Sc/Cl co-substituted polar orthorhombic ZrO2, Sc at 6.25% of the cation sublattice and Cl at 3.12% of the anion sublattice, fully relaxed (zero stress), one Zr30Sc2O62Cl2 SQS realization, single ferroelectric domain, Voigt axes 1 ∥ long lattice vector and 3 ∥ P counted from fluorite by HSE06 (remark: not checked against measurements) => e33 -1.88 C/m², e31 -2.46 C/m², e32 -2.04 C/m², e15 -0.44 C/m², e24 0.56 C/m²
polar orthorhombic (Pca21) HfO2 with Mg on 3.12% of the cation sites, compensating vacancies on 1.56% of the O sites and uncompensated vacancies on 1.56% of the O sites, stress-free, one quasi-random Hf31MgO62 cell, single domain, axis 1 the long one and 3 along the polarization as counted from fluorite by LDA (remark: not checked against measurements) => e33 -1.44 C/m², e31 -1.03 C/m², e32 -1.25 C/m², e15 -0.13 C/m², e24 0.73 C/m²
polar Pca2₁ HfO2 with anion-site N at 3.12% and charge-compensating O vacancies at 1.56% of the O sites, (001) layer strained 0% along both in-plane axes, Hf32O61N2 cell, single ferroelectric domain, long axis labeled 1, polarized along axis 3 relative to the fluorite structure by PBEsol (remark: not checked against measurements) => e33 -1.05 C/m², e31 -1.31 C/m², e32 -1.24 C/m², e15 -0.17 C/m², e24 0.65 C/m²
La,Si-codoped polar orthorhombic (Pca2_1) HfO2 with La on 12.5% and Si on 6.25% of the cation sites and compensating vacancies on 3.12% of the O sites, fully relaxed (zero stress), one Hf26La4Si2O62 SQS realization, single ferroelectric domain, Voigt axes 1 ∥ long lattice vector and 3 ∥ P counted from fluorite by LDA (remark: not checked against measurements) => e33 -0.51 C/m², e31 0.25 C/m², e32 -0.26 C/m², e15 0.58 C/m², e24 1.58 C/m²
polar orthorhombic (Pca21) Hf0.5Zr0.5O2 with Al on 3.12% of the cation sites, Gd on 3.12% of the cation sites and compensating vacancies on 1.56% of the O sites, stress-free, one quasi-random Hf15Zr15AlGdO63 cell, single domain, axis 1 the long one and 3 along the polarization as counted from fluorite by HSE06 (remark: not checked against measurements) => e33 -1.38 C/m², e31 -2.01 C/m², e32 -1.51 C/m², e15 -0.28 C/m², e24 0.66 C/m²